First-principles data

Ag₂PdBa (Cmcm) by r2SCAN => volume 24.9 Å³/atom
SrBa₂Sb₂ (P2₁/c) by r2SCAN+rVV10 => volume 43.6 Å³/atom
CsLaC₂O₆ (C2/c) by r2SCAN => energy of formation -2.31 eV/atom
RuPuBa₂O₆ (Fm-3m) by r2SCAN => volume 14.6 Å³/atom
La5NiGe3 (P63/mcm) by r2SCAN => colour CIELAB (L*) 76, colour CIELAB (a*) -2, colour CIELAB (b*) 0.00, colour CIELAB (C*) 2
Pd₃Ba₄ (I-43d) by r2SCAN => states at the Fermi level 0.41 per eV per atom
vanadium oxydifluoride (VOF₂) (P2) by r2SCAN+U => energy above hull 30 meV/atom, density 3.47 g/cm³; vs experimental value: VOF2 (phase not stated): density 3.396 g/cm³ (293 K, pycnometry)
K2Ca(TeO3)2 (R-3m) by r2SCAN => mean Bader charge (K) 0.88 e, mean Bader charge (Ca) 1.62 e, mean Bader charge (Te) 2.16 e, mean Bader charge (O) -1.28 e
Na2SmAcTe4 (P2/m) by r2SCAN+rVV10 (remark: 4f levels left out) => theoretical least direct gap 1.70 eV, theoretical band gap with spin-orbit coupling 1.40 eV, theoretical least direct gap with spin-orbit coupling 1.43 eV
Fr2NaCdF6 (Fm-3m) by r2SCAN => sizes of spin moments (with spin-orbit coupling, Cd) 0.19 μB, net spin moment (with spin-orbit coupling) 0.99 μB per formula unit
C₁₈H₃₂N₈O₂ (P-1) by r2SCAN+rVV10 => electrons per atom (filled shells, C 2p) 2.9, band centre from the valence band top (filled shells, C 2p) -4.36 eV, electrons per atom (filled shells, H 1s) 0.7, band centre from the valence band top (filled shells, H 1s) -4.87 eV, electrons per atom (filled shells, O 2p) 4.6, band centre from the valence band top (filled shells, O 2p) -2.77 eV
HfInCuSeS₂ (Cmcm) by HSE06 => theoretical band gap 1.30 eV
Sr2PtZn3Sn4 (P-4m2) by r2SCAN => plasma frequency 4.83 eV, rms Fermi velocity 7.80 ×10⁵ m/s, resistivity times mean free path 18.0 ×10⁻¹⁶ Ω m², lowest plasma frequency 3.17 eV, highest plasma frequency 5.48 eV, resistivity times mean free path along best axis 14.2 ×10⁻¹⁶ Ω m²
HfAuN (I4/mmm) by r2SCAN => width of hyperbolic range 0.10 eV, mean interband ε2 from 800 to 2500 nm 12
VHfSb (I4/mmm) by r2SCAN => mean Bader charge (Hf) 1.25 e, mean Bader charge (V) 0.46 e, mean Bader charge (Sb) -1.71 e
Bi₂In₉Mg (P4/mmm) by r2SCAN => states at the Fermi level per eV per atom of its element (In 5s) 0.13, states at the Fermi level per eV per atom of its element (In 5p) 0.30, states at the Fermi level per eV per atom of its element (Bi 6s) 0.047, states at the Fermi level per eV per atom of its element (Bi 6p) 0.56